Formula & Space group & Case & Theory & Remark & Result \\
\hline
Zr2TaGe2(111) & P4/mbm & - & r²SCAN & - & work function 4.13 eV \\
FeGa7Al24N32 & Cm & - & r2SCANh & the magnetic order is undecided & magnetization M 0.08 μB per atom \\
ZrCuSiAs & P4/nmm & - & r²SCAN & - & surface energy γ of the lowest-energy face in its most stable termination 0.99 J/m^2; Φ (lowest-energy face, lowest-energy termination) 5.16 eV \\
Ba4Nb2O9 & P-62m & - & r²SCAN & - & magnetization M 0.00 μB per atom \\
NbWS4 & Pmmn & - & r2SCAN+D4 & - & energy barrier for interlayer sliding 1.52 meV/Å²; energy barrier for interlayer sliding at the more resistant gap if two exist 1.52 meV/Å² \\
Dy3U2Ru4(100) & C2/m & - & r²SCAN & - & work function 3.13 eV \\
ZrNbAl6 & P4/mmm & (101) surface & r²SCAN & - & surface formation energy 1.82 J/m^2 \\
cubic ZrV2O7 & Pa-3 & - & r2SCAN+U & - & G-modulus 32 GPa; tensile modulus 84 GPa \\
ordered CdTe0.8S0.2 & P3m1 & - & r2SCAN+rVV10 & - & magnetization M 0.00 μB per atom \\
UCo2Ge2 & C2/m & - & r²SCAN & - & formation energy -0.34 eV atom⁻¹ \\
KCeS2(10-14) & R-3m & - & r²SCAN & - & E_vac − E_VBM 3.08 eV \\
HfNb4C4 & I4/m & - & r²SCAN & - & magnetization M 0.00 μB per atom \\
CaGa2I6 & P42/m & - & r2SCAN+rVV10 & - & magnetization M 0.00 μB per atom \\
TlNbTeO6 & Ima2 & - & r²SCAN & - & K0 107 GPa \\
Cr2AlC MAX phase & P63/mmc & (20-23) surface, no spin & LDA & - & surface formation energy 2.75 J/m^2 \\
V4SiC2 & Cmcm & - & r²SCAN & - & formation energy -0.61 eV atom⁻¹ \\